First-principles data

compound	symmetry	system	functional	result
Sr2RuTaO6	P4/mmm	-	DFT (LDA)	density of states within about 0.2 eV of the Fermi level 0.362 states/eV per atom; spin polarisation near the Fermi level -11.34 %; largest spin moment on one atom 0.551 μB
TaWSi4	Cmmm	ε = -2.25% along [001], all other strain components zero	DFT (r2SCAN)	density of states within about 0.2 eV of the Fermi level 0.224 states/eV per atom; energy relative to the unstrained cell 10.89 meV/atom; uniaxial stress, positive in tension -11.27 GPa
PtNi3Si4	Pm	+0.75% biaxial strain parallel to (001)	DFT (r2SCAN)	density of states within about 0.2 eV of the Fermi level 0.253 states/eV per atom; energy relative to the unstrained cell 1.332 meV/atom; mean in-plane stress, positive in tension 2.306 GPa
PdS2	I41/amd	-	DFT-PBEsol	density of states within about 0.2 eV of the Fermi level 0.767 states/eV per atom
RbAgF3	Pm-3m	+1% uniaxial strain along [111], other dimensions held	WC	density of states within about 0.2 eV of the Fermi level 0.260 states/eV per atom
CdGePCl	P3m1	-	optB88-vdW	density of states within about 0.2 eV of the Fermi level 0.242 states/eV per atom
Ge-IV	-	+3% biaxial strain parallel to (110)	DFT (LDA)	density of states within about 0.2 eV of the Fermi level 0.202 states/eV per atom
Ta2NbC3	Immm	-	DFT (r2SCAN)	density of states within about 0.2 eV of the Fermi level 0.302 states/eV per atom